Computed values

Q: What does GGA-PBEsol give for a two-dimensional (2D) nanosheet of ordered MoS1.5Se0.5 (+0.75% uniaxial strain along a shortest lattice vector)?
A: The direction-averaged hole mass m_h (harmonic mean) is 0.597 m_0, the strain energy per atom is 0.541 meV per atom and the uniaxial membrane stress (negative in compression) is 0.930 N/m.

Q: What does GGA-PBEsol give for a two-dimensional (2D) nanosheet of WSSe (+0.8% biaxial strain in its plane)?
A: The direction-averaged hole mass m_h (harmonic mean) is 2.727 m_0, the strain energy per atom is 1.948 meV per atom and the average in-plane stress (tensile positive) is 1.254 N/m.

Q: What does GGA-PBE give for ordered Ba0.5Sr0.5TiO3 (Cm) (+1.5% biaxial strain in the (001) plane)?
A: The direction-averaged hole mass m_h (harmonic mean) is 1.374 m_0, the strain energy per atom is 1.010 meV per atom and the avg. in-plane stress (+ = tension) is 1.171 GPa.

Task: estimate the GGA-PBE result for ordered Cd0.2Zn0.8O (R3m) (remark: doubtful: the gap is so narrow that the bands may be inverted).
Answer: direction-averaged hole mass m_h (harmonic mean) 0.298 m_0